First-principles data

Crystal, Space group, System, Theory, Remark, Work function [eV]
(010) Au1 Ca4 N2 Sn1 surface, "Amm2, #38", 3.5 Å thick film, optB88-vdW, "doubtful: the cells may differ in a second way, such as a distortion that only some of them made, so their differences needn't come from the stated change", 2.8
(101) Nb9 Ta1 surface, "P4/mmm, #123", 9.6 Å thick film, HISS, -, 3.5
(110) Mo3 Ta2 surface, "P4/mmm, #123", 9.0 Å thick film, PBEsol, -, 4.6
(010) La6 N1 S2 Se3 surface, "C2/m, #12", 12.3 Å thick film, BEEF-vdW, -, 3.0
(100) B2 Ba1 Ir1 Rh1 surface, "I-4m2, #119", 5.8 Å thick film, HSE06, -, 3.8
(110) Ir1 Ti1 Zn2 surface, "F-43m, #216", 12.9 Å thick film, PBEsol+SOC, "doubtful: the cells may differ in a second way, such as a distortion that only some of them made, so their differences needn't come from the stated change", 4.4
(100) Al4 Co2 Cu1 Ru1 surface, "I4/mmm, #139", 9.8 Å thick film, PBEsol, -, 4.9
(001) C3 Ti2 V2 surface, "C2/m, #12", 14.8 Å thick film, r2SCAN, doubtful, 3.8